DFT results

Crystal  Space group  System  Functional  Remark  Average volume per atom [A^3/atom]
ScNiGa  Imma  -  HISS  -  15.0
UCo2Ni2Sn  Imm2  1 + 1 superlattice  OFR2  -  13.6
Sc4InGaS2  P-6m2  1 + 1 superlattice  SevenNet-l3i5 (machine-learned potential)  -  20.1
MnFeW2P4  P-3m1, No. 164  superlattice period 1 + 1  DFT (PBEsol)  -  13.0
SrPt2Sb2  P4/nmm, No. 129  -  DFT (PBEsol)  -  22.9
LuNbCo4  F-43m, No. 216  -  r2SCAN meta-GGA  doubtful: the cells may be in different spin or electronic states, so their differences needn't come from the stated change  13.1
KNaNbCl2Br4  Cm, No. 8  superlattice period 1 + 1  DFT (PBEsol)  -  28.3
SrCaGe2O6  P4/mmm, No. 123  superlattice period 1 + 1  HSE06 hybrid DFT  -  10.7